DFT results

amorphous-phase In2O3, O atom (of a hydroxyl; neighbours In at 2.11 Å (which has 5 O), In at 2.25 Å (4 O), In at 2.46 Å (5 O); H at 1.027 Å; 1.03 Å from the defect) at interstitial H (charge -1; as a hydroxyl; nearest metals In at 2.5 Å, In at 2.7 Å, In at 2.8 Å, In at 2.9 Å and In at 2.9 Å); r2SCAN ΔSCF (remark: a learned potential made the glass; it may ionize in a larger cell; metals trap two of the electrons, and in HSE06 such forms are almost never as stable as charge +1; includes a lasting rearrangement of the glass; without the cell's charged background, about 0.2 eV higher per unit of positive charge); ΔBE(O 1s) relative to the O mean in the defect-free film 0.63 eV